Simulation summary

Calculations on an O atom (bonded to 1 In, 1 Ga and 2 Zn; 3.23 Å from the defect) at an O vacancy (charge +2; the missing O was bonded to 1 In and 2 Ga; nearest metals Ga at 2.4 Å, Zn at 2.7 Å, Ga at 2.7 Å, In at 2.8 Å and Zn at 2.8 Å) in amorphous InGaZnO4 quenched at 3 K/ps with DFT-r2SCAN (remark: such values missed their lab check; a learned potential made the glass) yield a ¹⁷O quadrupolar coupling constant C_Q of -1.46 MHz and a η_Q of 0.48.